According to r2SCAN, a neutral gold vacancy (V(Au)) in Ni4AuGa3 (P4/mmm, No. 123) (32-atom cell) (remark: doubtful: the result may have an error that comes from the set-up or the analysis) has a mean outward shift of the defect site's first shell of neighbours of -0.070 Å. According to r2SCAN, a neutral magnesium vacancy (V(Mg)) (site 3 of 3) in Ba2Mg4GaSn3 (P-4m2, No. 115) (30-atom cell) has a mean outward shift of the defect site's first shell of neighbours of -0.320 Å and a largest shift of a host atom of 0.663 Å. According to PBEsol, a neutral tellurium vacancy (V(Te)) (site 2 of 2) in ordered CdSe0.25Te0.75 (P-4m2, No. 115) (32-atom cell) has a mean outward shift of the defect site's first shell of neighbours of -0.345 Å and a largest shift of a host atom of 1.082 Å. At the r2SCAN level, a neutral barium-on-calcium antisite defect (Ba(Ca)) in Ba3CaMg (Cmcm, No. 63) (30-atom cell) shows a mean outward shift of the defect site's first shell of neighbours of 0.092 Å and a largest shift of a host atom of 0.146 Å.